2H-MnBaO3 (space group P63/mmc); LDA+U (remark: not the ground state); magnetic moment 0.60 μB/atom
AlInGa2Cu2O8 (space group Pm); r2SCAN; magnetic moment 0.14 μB/atom
tetragonal Au2NiPd (space group P4/mmm); PBE; magnetic moment 0.13 μB/atom
orthorhombic CoFeMn (space group Fmm2), (100) facet, film thickness 4.1 Å; PBEsol (remark: doubtful); magnetic moment 2.20 μB/atom
TiTaRuCo (space group P4mm), (110) surface, 6.5 Å film; PBE; magnetic moment 0.10 μB/atom
monoclinic ZnMn3F8 (space group P2/m); PBE; magnetic moment 1.25 μB/atom
Co (space group Fm-3m); r2SCAN; magnetic moment 1.85 μB/atom; vs lab value: saturation moment per atom 1.7 μB (close-packed cubic)
VOTe (space group Cmmm), (100) surface, 6.4 Å film; PBE; magnetic moment 0.33 μB/atom
cubic CoMn (space group Pm-3m), (110) facet, film thickness 9.9 Å; PBEsol; magnetic moment 2.00 μB/atom
Cr3Te4 (space group C2/m); r2SCAN; magnetic moment 1.43 μB/atom; vs lab value: saturation moment per atom 0.857 μB (approximate, printed per Cr atom)
monoclinic NiCo3MoV (space group C2); WC; magnetic moment 0.26 μB/atom
monoclinic VHf2S4Se2 (space group Cm); PBE+D3(BJ); magnetic moment 0.12 μB/atom
trigonal PdNi (space group P-3m1), (10-10) facet, film thickness 4.7 Å; PBE; magnetic moment 0.54 μB/atom
B2 CoTi (space group Pm-3m), (110) surface, 4.2 Å film; r2SCAN (remark: doubtful); magnetic moment 0.02 μB/atom
monoclinic MnCdCl4 (space group C2/m), 2D slab, 1-layer-thick film; LDA; magnetic moment 0.83 μB/atom
Co2B, (101) film, about 8 Å thick; PBEsol; magnetic moment 0.66 μB/atom